First-principles data

parallel-plate capacitor of wurtzite-type Al0.67Sc0.33N(0001) with both Pt(111) plates grounded, 8 cation planes thick, ordered alloy with zigzag chains of the rarer cation, fcc Pt strained to fit the film, abrupt single-domain model, polarized from bottom to top, with one added H atom in the layer of cation plane 2 from the bottom, one per 55 Å², neutral cell, planes counted from the interface that the polarization points away from; r²SCAN+rVV10 (remark: not checked against measurements); average cation Bader charge in cation layer 7 2.23 e; average cation Bader charge in cation layer 8 2.18 e
a shorted capacitor of polar (Pca21) Hf0.5Zr0.5O2 (001) between W(110) electrodes, 8 cation planes thick, ordered alloy, bcc W strained to fit the film, abrupt single-domain model, polarization counted from cubic fluorite, polarized from bottom to top, with one added H atom between cation planes 2 and 3 from the bottom, one per 79 Å², neutral cell, planes counted from the interface that the polarization points away from; r²SCAN+rVV10 (remark: not checked against measurements); average cation Bader charge in cation layer 7 2.66 e; average cation Bader charge in cation layer 8 2.27 e